Calculated properties

According to ωB97M-V//r2SCAN+rVV10, the reaction Zr* + 4 F* + 3 Hacac(g) → Zr vacancy + ZrF(acac)3(g) + 3 HF(g) at a top Zr atom (originally bonded to 6 F) on amorphous-state ZrF<sub>4</sub> (1.39 nm² cell) (remark: r2SCAN+rVV10 missed its lab check on which materials etch; one site of one small amorphous model) has an overall reaction energy per atom removed of 2.56 eV.

At the rev-vdW-DF2//r2SCAN+rVV10 level, the reaction Hf* + 4 F* + 2 CO(g) → Hf vacancy + HfF4(CO)2(g) at a top Hf atom (originally bonded to 6 F) on amorphous-state HfOF<sub>2</sub> (1.39 nm² cell) (remark: not checked against measurements; one site of one small amorphous model) shows an overall reaction energy per atom removed of 1.75 eV.